Relaxed structures from a DFT study of the reaction O-H* + Zr(NMe2)4 → O-Zr(NMe2)3* + HNMe2 (first ligand exchange) on hydroxylated monoclinic HfO2(-111), with 2.3 terminal OH, 2.3 bridging OH and 2.3 H2O per nm²

They can include metastable forms and reference structures, such as a clean host or a free molecule. Learned potentials proposed many of the starting structures, and made any amorphous part.

A slab (C8H48Hf36N4O84Zr), relaxed in r2SCAN+rVV10 with the first 54 atoms held:
181
Lattice="11.8704 0 0 -4.9449 11.0328 0 0 0 30" pbc="T T F"
H 5.781 0.335 6.001
H 0.175 4.016 6.002
H 6.436 7.677 6
H 2.74 1.61 6.149
H 3.403 8.965 6.148
O 3.085 2.509 6.249
H 2.27 3.106 6.204
H 9.008 5.277 6.155
H 8.532 6.772 6.205
O 3.746 9.864 6.249
H 2.931 10.46 6.204
O -2.521 6.178 6.25
O 6.57 0.337 6.549
O 7.226 7.679 6.548
O 0.965 4.016 6.55
H 7.351 2.435 6.778
H 1.745 6.111 6.779
H -3.86 9.795 6.774
O 7.866 3.129 7.224
O 2.26 6.805 7.224
O -3.345 10.486 7.223
O 10.631 0.476 7.784
O 5.025 4.154 7.785
O -0.58 7.831 7.784
O 4.208 0.469 7.934
O -1.397 4.146 7.936
O 4.867 7.824 7.936
Hf 9.511 2.274 8.338
Hf 3.906 5.952 8.338
Hf -1.699 9.63 8.337
Hf 3.778 2.548 8.42
Hf -1.828 6.225 8.42
Hf 4.438 9.903 8.42
O 8.237 0.675 8.486
O 2.632 4.353 8.487
O -2.974 8.031 8.483
Hf 6.253 0.118 8.598
O 1.75 1.951 8.561
Hf 0.649 3.796 8.598
O 8.016 5.628 8.565
Hf 6.913 7.473 8.598
O 2.41 9.307 8.561
Hf 0.501 0.396 8.899
Hf 6.766 4.074 8.9
Hf 1.161 7.751 8.899
O 5.815 2.093 9.198
O 0.21 5.771 9.199
O 6.476 9.449 9.198
O -0.583 2.231 9.48
O 5.682 5.909 9.48
O 0.077 9.586 9.479
O 8.479 3.11 9.806
O 2.873 6.789 9.806
O -2.731 10.466 9.805
O 3.739 2.847 10.464
O -1.867 6.527 10.458
O 4.4 10.2 10.459
O 6.618 0.171 10.846
O 1.016 3.834 10.844
O 7.279 7.521 10.837
O 0.203 0.29 11.022
O 6.472 3.967 11.024
O 0.862 7.648 11.022
Hf 5.45 1.999 11.367
Hf -0.139 5.675 11.362
Hf 6.126 9.346 11.36
O 4.202 0.413 11.604
Hf -0.264 2.29 11.618
O -1.398 4.092 11.601
Hf 6 5.972 11.619
O 4.865 7.77 11.6
Hf 0.393 9.652 11.625
O 9.638 1.683 11.807
Hf 8.517 3.495 11.799
O 4.045 5.358 11.817
Hf 2.903 7.16 11.809
O -1.564 9.041 11.816
Hf -2.702 10.839 11.815
Hf 8.398 0.091 12.032
Hf -2.816 7.459 12.038
Hf 2.794 3.775 12.054
O 1.767 1.8 12.401
O 8.037 5.487 12.388
O 2.426 9.162 12.386
O 7.233 1.941 12.595
O 1.633 5.613 12.567
O -3.98 9.294 12.578
O -1.095 6.61 12.935
O 5.173 10.278 12.945
O 4.517 2.908 12.959
O -0.274 2.611 13.632
O 6.027 6.341 13.627
O 0.412 10.01 13.644
O 8.838 3.551 13.922
O 3.226 7.236 13.936
O -2.375 10.894 13.956
O 2.418 3.666 14.191
O -3.174 7.354 14.191
O 3.09 11.028 14.186
Hf 1.475 1.702 14.526
Hf 7.747 5.385 14.515
Hf 2.139 9.044 14.514
Hf 7.595 1.976 14.727
Hf 1.988 5.635 14.809
Hf -3.615 9.322 14.813
O 0.229 0.143 14.882
O 6.513 3.814 14.863
O -0.017 5.08 14.855
O 0.896 7.479 14.856
O 6.266 8.774 14.919
O 5.641 1.401 14.993
Hf 4.46 3.229 15.026
Hf -1.135 6.897 14.974
Hf 5.128 10.577 14.981
Hf -1.276 3.507 15.096
Hf 4.982 7.181 15.098
Hf -0.615 10.851 15.135
O 4.039 5.308 15.405
O 9.567 1.633 15.51
O -1.57 8.964 15.479
O 3.22 1.628 15.625
O 9.478 5.297 15.639
O 3.877 8.987 15.635
O 0.376 2.68 16.187
O 6.659 6.327 16.186
O 1.057 9.931 16.196
H 0.888 3.411 16.592
H 7.17 7.025 16.634
H 1.58 10.545 16.726
O 1.65 5.282 16.808
O -3.938 9.075 16.86
O 7.245 1.857 16.951
H 5.587 4.228 17.013
O 5.107 3.392 17.12
O -0.424 6.843 17.142
H 6.413 2.391 17.176
H 0.373 6.209 17.158
H 6.618 9.997 17.209
O 5.802 10.592 17.168
H 11.088 0.455 17.302
H -0.043 7.722 17.28
H -3.149 9.09 17.41
H 2.371 5.176 17.478
H -1.161 10.963 17.542
H 7.926 2.088 17.592
H 1.63 1.065 17.855
H 3.687 7.032 17.944
H 5.144 6.036 18.122
H 7.125 4.737 18.26
C 4.093 0.324 18.544
H 5.18 0.447 18.532
C 4.229 6.351 18.632
C 1.992 1.392 18.842
N 3.426 1.544 18.847
H 8.389 3.63 18.816
N 3.416 5.212 19.018
H 1.499 2.344 19.07
C 7.475 4.178 19.132
H -1.095 10.537 19.242
Zr 4.384 3.326 19.315
H 1.641 6.341 19.282
H 4.527 6.965 19.496
H 1.649 0.655 19.587
N 6.466 3.305 19.678
C 2.296 5.652 19.836
H 7.832 4.917 19.868
H 1.692 4.799 20.151
H 7.851 1.917 20.479
H 2.631 6.18 20.741
C 7.013 2.561 20.797
H 6.252 1.92 21.247
N 3.861 3.157 21.322
H 2.98 1.267 21.447
H 7.405 3.222 21.585
H 4.761 5.04 21.605
C 3.269 2.095 22.095
C 4.289 4.239 22.185
H 2.373 2.433 22.642
H 3.448 4.684 22.739
H 3.967 1.704 22.854
H 5.024 3.899 22.932

A slab (C8H48Hf36N4O84Zr), relaxed in r2SCAN+rVV10 with the first 54 atoms held:
181
Lattice="11.8704 0 0 -4.9449 11.0328 0 0 0 30" pbc="T T F"
H 5.781 0.335 6.001
H 0.175 4.016 6.002
H 6.436 7.677 6
H 2.74 1.61 6.149
H 3.403 8.965 6.148
O 3.085 2.509 6.249
H 2.27 3.106 6.204
H 9.008 5.277 6.155
H 8.532 6.772 6.205
O 3.746 9.864 6.249
H 2.931 10.46 6.204
O -2.521 6.178 6.25
O 6.57 0.337 6.549
O 7.226 7.679 6.548
O 0.965 4.016 6.55
H 7.351 2.435 6.778
H 1.745 6.111 6.779
H -3.86 9.795 6.774
O 7.866 3.129 7.224
O 2.26 6.805 7.224
O -3.345 10.486 7.223
O 10.631 0.476 7.784
O 5.025 4.154 7.785
O -0.58 7.831 7.784
O 4.208 0.469 7.934
O -1.397 4.146 7.936
O 4.867 7.824 7.936
Hf 9.511 2.274 8.338
Hf 3.906 5.952 8.338
Hf -1.699 9.63 8.337
Hf 3.778 2.548 8.42
Hf -1.828 6.225 8.42
Hf 4.438 9.903 8.42
O 8.237 0.675 8.486
O 2.632 4.353 8.487
O -2.974 8.031 8.483
Hf 6.253 0.118 8.598
O 1.75 1.951 8.561
Hf 0.649 3.796 8.598
O 8.016 5.628 8.565
Hf 6.913 7.473 8.598
O 2.41 9.307 8.561
Hf 0.501 0.396 8.899
Hf 6.766 4.074 8.9
Hf 1.161 7.751 8.899
O 5.815 2.093 9.198
O 0.21 5.771 9.199
O 6.476 9.449 9.198
O -0.583 2.231 9.48
O 5.682 5.909 9.48
O 0.077 9.586 9.479
O 8.479 3.11 9.806
O 2.873 6.789 9.806
O -2.731 10.466 9.805
O 3.737 2.842 10.465
O -1.867 6.525 10.457
O 4.399 10.196 10.462
O 6.617 0.171 10.846
O 1.016 3.833 10.846
O 7.277 7.522 10.837
O 0.203 0.29 11.021
O 6.471 3.965 11.023
O 0.862 7.648 11.021
Hf 5.45 1.998 11.366
Hf -0.139 5.674 11.362
Hf 6.125 9.346 11.363
O 4.202 0.413 11.611
Hf -0.264 2.288 11.62
O -1.395 4.091 11.607
Hf 6 5.969 11.616
O 4.866 7.77 11.61
Hf 0.392 9.651 11.625
O 9.636 1.682 11.8
Hf 8.518 3.494 11.799
O 4.043 5.357 11.813
Hf 2.903 7.16 11.808
O -1.566 9.042 11.815
Hf -2.703 10.84 11.816
Hf 8.398 0.09 12.035
Hf -2.816 7.458 12.037
Hf 2.793 3.772 12.056
O 1.763 1.799 12.409
O 8.039 5.486 12.384
O 2.424 9.161 12.387
O 7.234 1.939 12.594
O 1.634 5.614 12.567
O -3.98 9.295 12.579
O -1.094 6.615 12.931
O 4.52 2.91 12.958
O 5.179 10.291 12.95
O -0.286 2.587 13.638
O 6.024 6.315 13.624
O 0.406 10.003 13.645
O 8.836 3.552 13.92
O 3.223 7.24 13.936
O -2.393 10.89 13.96
O 2.415 3.664 14.19
O -3.175 7.347 14.186
O 3.086 11.02 14.187
Hf 1.466 1.702 14.543
Hf 7.749 5.378 14.514
Hf 2.137 9.045 14.517
Hf 7.593 1.974 14.723
O -0.021 5.081 14.842
Hf 1.985 5.635 14.805
Hf -3.622 9.313 14.811
O 6.515 3.808 14.874
O 0.894 7.481 14.861
O 6.261 8.759 14.875
O 0.227 0.133 14.96
O 5.638 1.395 14.99
Hf 4.459 3.225 15.027
Hf -1.138 6.893 14.971
Hf 5.138 10.588 14.989
Hf -1.275 3.501 15.105
Hf 4.983 7.173 15.084
Hf -0.624 10.848 15.132
O 4.035 5.305 15.402
O 9.558 1.629 15.495
O -1.579 8.962 15.481
O 3.22 1.626 15.622
O 9.479 5.293 15.641
O 3.871 8.985 15.657
O 0.399 2.717 16.169
O 6.658 6.329 16.181
O 1.049 9.936 16.2
H 0.905 3.453 16.573
H 7.176 7.034 16.615
H 1.562 10.578 16.706
O 1.647 5.29 16.805
O -3.956 8.999 16.854
O 7.247 1.83 16.952
H 5.598 4.21 17.014
O 5.103 3.382 17.119
O -0.43 6.845 17.142
H 6.421 2.364 17.185
H 0.368 6.214 17.158
H 6.613 9.876 17.203
O 5.72 10.357 17.193
H -0.052 7.726 17.274
H -3.169 9.035 17.407
H 2.369 5.18 17.474
H -1.207 10.957 17.535
H 7.94 2.066 17.581
H 5.094 9.746 17.598
H 1.579 1.085 17.856
H 3.707 7.032 17.937
H 5.155 6.022 18.112
H 7.126 4.705 18.262
C 4.051 0.318 18.536
H 5.139 0.429 18.524
C 4.244 6.344 18.625
C 1.958 1.41 18.836
N 3.396 1.545 18.837
H 8.381 3.594 18.832
N 3.42 5.216 19.008
H 1.477 2.367 19.064
C 7.467 4.145 19.138
H -1.146 10.535 19.236
Zr 4.368 3.314 19.308
H 1.658 6.367 19.275
H 4.55 6.953 19.492
H 1.611 0.68 19.586
N 6.449 3.276 19.676
C 2.304 5.667 19.827
H 7.819 4.884 19.876
H 1.689 4.821 20.137
H 7.824 1.885 20.489
H 2.644 6.186 20.735
C 6.984 2.531 20.799
H 6.218 1.894 21.244
N 3.842 3.161 21.316
H 2.937 1.282 21.44
H 7.373 3.192 21.591
H 4.765 5.033 21.601
C 3.235 2.106 22.088
C 4.281 4.237 22.18
H 2.342 2.455 22.633
H 3.444 4.693 22.731
H 3.927 1.707 22.849
H 5.009 3.888 22.929

A slab (C8H48Hf36N4O84Zr), relaxed in r2SCAN+rVV10 with the first 54 atoms held:
181
Lattice="11.8704 0 0 -4.9449 11.0328 0 0 0 30" pbc="T T F"
H 5.781 0.335 6.001
H 0.175 4.016 6.002
H 6.436 7.677 6
H 2.74 1.61 6.149
H 3.403 8.965 6.148
O 3.085 2.509 6.249
H 2.27 3.106 6.204
H 9.008 5.277 6.155
H 8.532 6.772 6.205
O 3.746 9.864 6.249
H 2.931 10.46 6.204
O -2.521 6.178 6.25
O 6.57 0.337 6.549
O 7.226 7.679 6.548
O 0.965 4.016 6.55
H 7.351 2.435 6.778
H 1.745 6.111 6.779
H -3.86 9.795 6.774
O 7.866 3.129 7.224
O 2.26 6.805 7.224
O -3.345 10.486 7.223
O 10.631 0.476 7.784
O 5.025 4.154 7.785
O -0.58 7.831 7.784
O 4.208 0.469 7.934
O -1.397 4.146 7.936
O 4.867 7.824 7.936
Hf 9.511 2.274 8.338
Hf 3.906 5.952 8.338
Hf -1.699 9.63 8.337
Hf 3.778 2.548 8.42
Hf -1.828 6.225 8.42
Hf 4.438 9.903 8.42
O 8.237 0.675 8.486
O 2.632 4.353 8.487
O -2.974 8.031 8.483
Hf 6.253 0.118 8.598
O 1.75 1.951 8.561
Hf 0.649 3.796 8.598
O 8.016 5.628 8.565
Hf 6.913 7.473 8.598
O 2.41 9.307 8.561
Hf 0.501 0.396 8.899
Hf 6.766 4.074 8.9
Hf 1.161 7.751 8.899
O 5.815 2.093 9.198
O 0.21 5.771 9.199
O 6.476 9.449 9.198
O -0.583 2.231 9.48
O 5.682 5.909 9.48
O 0.077 9.586 9.479
O 8.479 3.11 9.806
O 2.873 6.789 9.806
O -2.731 10.466 9.805
O 3.74 2.857 10.46
O -1.863 6.539 10.466
O 4.401 10.207 10.457
O 6.619 0.162 10.835
O 1.018 3.855 10.847
O 7.286 7.515 10.846
O 0.204 0.292 11.024
O 6.47 3.973 11.023
O 0.869 7.648 11.026
Hf 5.462 1.994 11.357
Hf -0.159 5.681 11.379
Hf 6.128 9.347 11.357
O 4.204 0.415 11.593
Hf -0.265 2.304 11.615
O -1.408 4.087 11.568
Hf 6.008 5.974 11.611
O 4.863 7.773 11.595
Hf 0.396 9.648 11.617
O 9.654 1.682 11.833
Hf 8.51 3.485 11.812
O 4.037 5.37 11.824
Hf 2.907 7.172 11.808
O -1.558 9.036 11.83
Hf -2.702 10.841 11.804
Hf 8.392 0.102 12.036
Hf 2.79 3.783 12.042
Hf -2.792 7.44 12.072
O 1.765 1.817 12.381
O 8.039 5.481 12.404
O 2.431 9.166 12.4
O 7.229 1.936 12.571
O 1.621 5.627 12.61
O -3.973 9.284 12.577
O 4.507 2.919 12.939
O 5.161 10.267 12.935
O -1.098 6.546 12.976
O -0.224 2.737 13.627
O 6.033 6.346 13.614
O 0.419 10.013 13.627
O 8.841 3.531 13.933
O 3.224 7.243 13.948
O -2.381 10.921 13.912
O 8.041 0.008 14.195
O 2.434 3.697 14.206
O -3.156 7.363 14.236
Hf 1.484 1.712 14.503
Hf 7.756 5.381 14.528
Hf 2.132 9.073 14.533
O 0.221 0.153 14.793
Hf 7.596 1.983 14.809
Hf 1.968 5.679 14.775
Hf -3.613 9.349 14.778
O 5.619 1.428 14.904
O 6.508 3.826 14.886
O 0.884 7.515 14.887
O 6.267 8.792 14.903
Hf 4.489 3.224 14.971
Hf 5.125 10.59 14.961
Hf -1.273 3.497 15.123
Hf -1.137 6.918 15.128
Hf 5.018 7.202 15.075
Hf -0.621 10.879 15.083
O 0.062 5.107 15.152
O 4.096 5.288 15.428
O 9.639 1.636 15.483
O -1.599 9.064 15.48
O 3.203 1.619 15.609
O 9.478 5.248 15.624
O 3.882 8.992 15.652
O 0.36 2.528 16.191
O 6.68 6.388 16.174
O 1.053 10.061 16.198
H 7.198 7.105 16.582
H 1.562 10.803 16.576
H 3.148 5.47 16.789
O -3.967 9.127 16.844
O 7.292 1.729 16.867
H 0.795 3.057 16.881
O 2.203 5.721 16.946
H 11.167 0.554 17.116
O 5.845 10.692 17.133
O 4.988 3.029 17.156
O -0.913 7.094 17.173
H 6.648 10.074 17.175
H 5.898 2.658 17.305
H -1.094 8.032 17.305
H 8.117 1.701 17.361
H -3.178 9.137 17.391
H 4.674 3.648 17.848
H -1.321 3.368 17.905
H 0.734 7.482 17.935
H 2.97 8.213 17.867
H -0.962 5.102 18.118
H 4.554 6.566 18.249
H 5.833 5.387 18.458
C -0.874 4.115 18.588
H 2.047 9.466 18.685
H 0.305 1.678 18.84
N 1.234 7.513 18.841
C 2.383 8.428 18.758
N 0.505 3.782 18.891
C 4.936 5.803 18.934
Zr 1.883 5.298 19.043
N 3.921 4.787 19.2
C 0.644 2.48 19.51
H -1.506 4.103 19.49
H -0.121 8.973 19.554
H 3.005 8.325 19.651
H 1.689 2.276 19.757
C 0.253 7.979 19.83
H 5.268 3.31 19.917
H 5.254 6.314 19.855
H -0.588 7.287 19.867
C 4.376 3.87 20.235
H 0.056 2.407 20.437
H 3.6 3.141 20.476
H 0.718 8.035 20.813
N 1.692 5.531 21.121
H 4.637 4.399 21.162
H -0.205 4.654 21.326
H 3.534 6.527 21.334
C 0.531 5.203 21.916
C 2.644 6.273 21.916
H 0.034 6.103 22.318
H 2.223 7.216 22.306
H 0.8 4.581 22.784
H 2.977 5.698 22.794

A slab (C8H48Hf36N4O84Zr), relaxed in r2SCAN+rVV10 with the first 54 atoms held:
181
Lattice="11.8704 0 0 -4.9449 11.0328 0 0 0 30" pbc="T T F"
H 5.781 0.335 6.001
H 0.175 4.016 6.002
H 6.436 7.677 6
H 2.74 1.61 6.149
H 3.403 8.965 6.148
O 3.085 2.509 6.249
H 2.27 3.106 6.204
H 9.008 5.277 6.155
O -2.521 6.178 6.25
H 8.532 6.772 6.204
O 3.746 9.864 6.249
H 2.93 10.46 6.204
O 6.57 0.337 6.549
O 7.226 7.679 6.548
O 0.964 4.016 6.55
H 7.351 2.435 6.778
H 1.745 6.111 6.779
H -3.86 9.795 6.774
O 7.866 3.129 7.224
O 2.26 6.805 7.224
O -3.345 10.486 7.223
O 10.631 0.476 7.784
O 5.026 4.154 7.785
O -0.58 7.831 7.784
O 4.208 0.469 7.934
O -1.398 4.146 7.936
O 4.867 7.824 7.936
Hf 9.511 2.274 8.338
Hf 3.906 5.952 8.338
Hf -1.699 9.63 8.337
Hf 3.778 2.548 8.42
Hf -1.828 6.225 8.42
Hf 4.438 9.903 8.42
O 8.237 0.675 8.486
O 2.632 4.353 8.487
O -2.974 8.031 8.483
Hf 6.253 0.118 8.598
O 1.75 1.951 8.561
Hf 0.649 3.796 8.598
O 8.016 5.628 8.565
Hf 6.913 7.473 8.598
O 2.41 9.307 8.561
Hf 0.501 0.396 8.9
Hf 6.766 4.074 8.9
Hf 1.161 7.751 8.899
O 5.815 2.093 9.198
O 0.21 5.771 9.199
O 6.476 9.449 9.198
O -0.583 2.231 9.48
O 5.682 5.909 9.48
O 0.077 9.586 9.479
O 8.479 3.11 9.806
O 2.873 6.789 9.806
O -2.731 10.466 9.805
O 3.736 2.84 10.461
O -1.869 6.521 10.461
O 4.397 10.198 10.461
O 6.617 0.161 10.841
O 1.011 3.837 10.839
O 7.278 7.517 10.841
O 0.205 0.291 11.021
O 6.471 3.969 11.022
O 0.864 7.647 11.021
Hf 5.461 1.993 11.36
Hf -0.143 5.672 11.362
Hf 6.121 9.348 11.362
O 4.208 0.414 11.62
Hf -0.266 2.289 11.618
O -1.398 4.091 11.617
Hf 6 5.97 11.621
O 4.867 7.769 11.615
Hf 0.396 9.644 11.619
O 9.642 1.682 11.807
Hf 8.51 3.485 11.809
O 4.04 5.36 11.805
Hf 2.904 7.16 11.812
O -1.567 9.039 11.806
Hf -2.701 10.839 11.81
Hf 8.394 0.098 12.039
Hf 2.785 3.78 12.039
Hf -2.817 7.456 12.041
O 1.77 1.801 12.399
O 8.035 5.481 12.401
O 2.431 9.157 12.398
O 7.231 1.938 12.577
O 1.629 5.614 12.572
O -3.978 9.294 12.576
O 4.523 2.943 12.937
O -1.086 6.616 12.939
O 5.178 10.29 12.941
O -0.263 2.615 13.633
O 6.008 6.302 13.636
O 0.401 9.962 13.635
O 8.819 3.535 13.943
O 3.225 7.217 13.948
O -2.381 10.894 13.947
O 2.426 3.665 14.18
O -3.172 7.351 14.187
O 3.091 11.024 14.186
Hf 1.477 1.699 14.528
Hf 7.742 5.377 14.533
Hf 2.14 9.044 14.528
Hf 7.588 1.957 14.794
Hf 1.991 5.628 14.814
Hf -3.618 9.318 14.803
O 0.237 0.138 14.893
O 5.601 1.396 14.86
O 6.506 3.808 14.938
O -0.007 5.08 14.872
O 0.904 7.48 14.9
O 6.262 8.77 14.894
Hf 4.48 3.237 14.964
Hf -1.133 6.894 14.975
Hf 5.127 10.576 14.978
Hf -1.279 3.496 15.094
Hf 4.991 7.172 15.111
Hf -0.613 10.845 15.097
O 4.04 5.28 15.447
O 9.616 1.62 15.499
O -1.577 8.966 15.49
O 3.217 1.626 15.647
O 9.487 5.298 15.635
O 3.882 8.981 15.637
O 0.384 2.676 16.192
O 6.698 6.383 16.167
O 1.053 10.009 16.193
H 0.892 3.412 16.59
H 7.203 7.105 16.586
H 1.569 10.722 16.616
O 7.202 1.627 16.844
O 1.656 5.273 16.83
O -3.952 9.035 16.852
H 5.974 2.47 17.144
O 5.076 2.995 17.167
H 0.356 6.22 17.18
O -0.437 6.85 17.164
H 6.613 9.979 17.208
O 5.805 10.581 17.171
H 11.101 0.444 17.28
H -0.052 7.73 17.282
H 7.957 1.699 17.435
H -3.155 9.028 17.391
H 4.387 2.358 17.529
H 2.406 5.222 17.456
H 3.762 7.111 17.796
H 6.916 4.644 17.888
H 5.241 6.146 18.02
H -1.203 10.971 18.008
H 1.731 1.359 18.051
H 8.289 3.697 18.474
C 4.349 6.52 18.528
C 7.453 4.346 18.791
C 4.096 0.457 18.924
H 5.19 0.468 18.896
C 2.114 1.796 18.984
N 3.565 1.796 19.013
H 1.724 2.819 19.039
N 3.569 5.427 19.078
H 7.911 5.251 19.22
H 1.752 6.514 19.199
H 4.67 7.235 19.302
Zr 4.529 3.609 19.559
N 6.588 3.676 19.741
H 1.687 1.231 19.827
C 2.434 5.931 19.835
H -1.162 10.856 19.768
H 1.86 5.108 20.268
H 8.115 2.489 20.594
H 2.753 6.589 20.657
C 7.341 3.215 20.89
H 7.86 4.043 21.398
N 4.037 3.425 21.539
H 6.685 2.729 21.614
H 3.192 1.522 21.688
H 4.876 5.347 21.744
C 3.455 2.367 22.325
C 4.423 4.558 22.357
H 2.545 2.7 22.848
H 3.56 5 22.876
H 4.152 2.006 23.099
H 5.162 4.276 23.122

A slab (C6H41Hf36N3O84Zr), relaxed in r2SCAN+rVV10 with the first 54 atoms held:
171
Lattice="11.8704 0 0 -4.9449 11.0328 0 0 0 30" pbc="T T F"
H 5.781 0.335 6.001
H 0.175 4.016 6.002
H 6.436 7.677 6
H 2.74 1.61 6.149
H 3.403 8.965 6.148
O 3.085 2.509 6.249
H 2.27 3.106 6.204
H 9.008 5.277 6.155
H 8.532 6.772 6.204
O 3.746 9.864 6.249
H 2.931 10.46 6.204
O -2.521 6.178 6.25
O 6.57 0.337 6.549
O 7.226 7.679 6.548
O 0.965 4.016 6.55
H 7.351 2.435 6.778
H 1.745 6.111 6.779
H -3.86 9.795 6.774
O 7.866 3.129 7.224
O 2.26 6.805 7.224
O -3.345 10.486 7.223
O 10.631 0.476 7.784
O 5.025 4.154 7.785
O -0.58 7.831 7.784
O 4.208 0.469 7.934
O -1.397 4.146 7.936
O 4.867 7.824 7.936
Hf 9.511 2.274 8.338
Hf 3.906 5.952 8.338
Hf -1.699 9.63 8.337
Hf 3.778 2.548 8.42
Hf -1.828 6.225 8.42
Hf 4.438 9.903 8.42
O 8.237 0.675 8.486
O 2.632 4.353 8.487
O -2.974 8.031 8.483
Hf 6.253 0.118 8.598
O 1.75 1.951 8.561
Hf 0.649 3.796 8.598
O 8.016 5.628 8.565
Hf 6.913 7.473 8.598
O 2.41 9.307 8.561
Hf 0.501 0.396 8.899
Hf 6.766 4.074 8.9
Hf 1.161 7.751 8.899
O 5.815 2.093 9.198
O 0.21 5.771 9.199
O 6.476 9.449 9.198
O -0.583 2.231 9.48
O 5.682 5.909 9.48
O 0.077 9.586 9.479
O 8.479 3.11 9.806
O 2.873 6.789 9.806
O -2.731 10.466 9.805
O 3.735 2.844 10.455
O -1.865 6.533 10.46
O 4.403 10.198 10.452
O 6.623 0.154 10.843
O 1.015 3.844 10.839
O 7.276 7.526 10.839
O 0.202 0.292 11.021
O 6.468 3.976 11.023
O 0.867 7.642 11.022
Hf 5.459 1.989 11.339
Hf -0.14 5.681 11.361
Hf 6.129 9.341 11.355
O 4.21 0.406 11.597
Hf -0.271 2.293 11.611
O -1.404 4.1 11.581
O 4.862 7.765 11.601
Hf 0.391 9.634 11.619
Hf 6.002 5.984 11.66
O 9.64 1.688 11.834
Hf 8.506 3.53 11.8
O 4.047 5.348 11.829
Hf 2.918 7.143 11.829
O -1.567 9.038 11.812
Hf -2.701 10.839 11.804
Hf 8.403 0.091 12.015
Hf 2.781 3.779 12.035
Hf -2.828 7.452 12.049
O 1.774 1.809 12.39
O 8.022 5.51 12.392
O 2.438 9.131 12.404
O 7.226 1.959 12.563
O 1.635 5.616 12.59
O -3.977 9.294 12.575
O 4.517 2.897 12.922
O -1.093 6.609 12.938
O 5.159 10.238 12.932
O -0.242 2.692 13.605
O 0.411 9.959 13.636
O 6.002 6.36 13.671
O 8.798 3.573 13.913
O -2.349 10.898 13.928
O 3.267 7.187 14.039
O 8.027 0.022 14.137
O 2.456 3.675 14.185
O -3.182 7.377 14.208
Hf 1.468 1.709 14.505
Hf 2.152 9.034 14.515
O 0.2 0.182 14.637
Hf 7.67 5.435 14.594
Hf 7.592 1.981 14.678
Hf -3.585 9.368 14.797
O 5.632 1.348 14.894
Hf 4.471 3.14 14.94
O 0.015 5.085 14.869
Hf 1.999 5.619 14.854
O 0.922 7.467 14.908
Hf 5.136 10.657 14.942
O 6.489 3.762 14.953
Hf -1.132 6.892 14.968
Hf -1.297 3.541 15.055
O 6.328 8.839 15.09
Hf -0.619 10.808 15.104
Hf 5.036 7.303 15.275
O 9.56 1.679 15.455
O -1.542 8.928 15.458
O 3.215 1.595 15.631
O 4.078 5.185 15.626
O -2.372 5.305 15.613
O 3.891 9.123 15.579
O 0.329 2.64 16.179
O 6.618 6.177 16.172
O 1.043 9.956 16.212
H 0.829 3.358 16.619
H 1.587 10.607 16.675
O -3.611 10.012 16.766
O 7.273 1.695 16.913
O 1.596 5.222 16.857
H 11.072 0.917 17.04
H 6.427 2.201 17.143
O 5.061 2.996 17.098
H 6.842 10.563 17.108
O 5.924 11 17.059
H 0.31 6.188 17.194
O -0.465 6.838 17.167
H 2.562 7.318 17.34
H -0.062 7.708 17.293
H -3.014 9.591 17.388
H 7.983 1.965 17.506
Zr 5.321 5.109 17.521
H 2.318 5.214 17.515
H 4.377 2.522 17.583
N 4.668 7.255 17.562
H 8.372 6.076 17.901
H 3.293 8.815 17.912
C 3.348 7.724 17.98
H 6.682 7.801 17.953
H 2.698 3.01 18.137
H 5.502 9.103 18.179
C 5.677 8.032 18.306
H 9.061 4.565 18.495
C 8.296 5.338 18.696
N 6.965 4.774 18.759
N 3.766 4.655 18.946
H 3.114 7.43 19.008
C 2.924 3.485 19.097
H 5.633 7.82 19.383
H 1.947 3.741 19.537
H 7.634 2.968 19.654
H 8.574 5.81 19.651
H 3.372 2.726 19.765
C 6.894 3.776 19.806
H 5.903 3.318 19.85
C 3.825 5.347 20.222
H 4.524 6.186 20.187
H 2.844 5.738 20.536
H 7.111 4.204 20.796
H 4.17 4.675 21.024
